First-principles data

At the transition-state theory on optB88-vdW//r2SCAN+rVV10 (no better than guessing on published processes) level, the initial uptake of tetrakis(ethylmethylamido)hafnium after the inhibitor butanal (100 Pa; a full layer wherever it stays) on bare W(110) surface versus an amorphous Si3N4 surface with 4.3 NH2 per nm² and 4.3 NH per nm² (10 Pa precursor partial pressure) (remark: r2SCAN+rVV10 missed its lab check on sticking probabilities; first steps on ideal surfaces, not a film's selectivity; one patch of a glass that a learned potential made; the slab has a lower form; this approach missed its lab check on selectivity; uptake on W(110) may be too high) shows a lg of the substrate-to-substrate uptake rate ratio, W(110) divided by Si3N4, T = 150 °C of -24.1, a lg of the substrate-to-substrate uptake rate ratio, W(110) divided by Si3N4, T = 250 °C of -21.4 and a lg of the substrate-to-substrate uptake rate ratio, W(110) divided by Si3N4, T = 350 °C of -18.5.